Computed values

unsupported (111) nanosheet comprising 5 cationic layers of orthorhombic Pbcn-Hf0.5Zr0.5O2, 4.9 x 5.7 x 5.2 Å reference cell for hkl, interleaved Hf and Zr planes, top and bottom surfaces each with 2 H2O adsorbed per 48 Å² cell / r²SCAN+rVV10 (remark: this method missed its lab check) / surface energy (mean of both faces, relative to the crystal and free H2O at 0 K): 0.35 J m⁻² / [E(slab + n H2O) − E(bare slab) − n E(H2O)]/n: -1.903 eV
a free-standing (111) film of 5 cation layers cut from monoclinic (P21/c) HfO2, at -1.5% biaxial strain, bare / one-shot HSE06 on r²SCAN+rVV10 orbitals and geometries (remark: not checked against measurements) / surface energy (mean of both faces, relative to the equally strained crystal): 1.28 J m⁻² / energy above the unstrained bulk P21/c phase: 400.5 meV per cation / energy of the corresponding bulk at the same strain with respect to unstrained monoclinic (P21/c) bulk: 23.7 meV per cation
a free-standing (101) film of 6 cation layers cut from polar orthorhombic (Pca21) ZrO2, polar axis c, with 3 H2O taken up on each face and 1 × (H⁺ taken off on the positive face and H⁺ added on the negative face) per 37 Å² cell / LDA on r²SCAN+rVV10 geometries (remark: not checked against measurements) / surface energy (mean of both faces, relative to the crystal and free H2O at 0 K): -0.45 J m⁻² / total energy referenced to the bulk monoclinic (P21/c) crystal and isolated H2O molecules at T = 0 K: -132.7 meV per cation / parent-crystal ΔE vs. bulk monoclinic (P21/c): 40.1 meV per cation / ΔE per cell for H2O uptake by the bare film (ΔE < 0 is favorable): -10.965 eV